{"formula": "Bi4Ag3Dy3", "sg": "I-43d", "xc": "DFT-r2SCAN", "high-frequency dielectric constant ε_∞ (r2SCAN)": 28.11}
{"formula": "Ga2Fe3", "sg": "R-3m", "xc": "DFT-r2SCAN", "atomic volume [A^3/atom]": 13.7}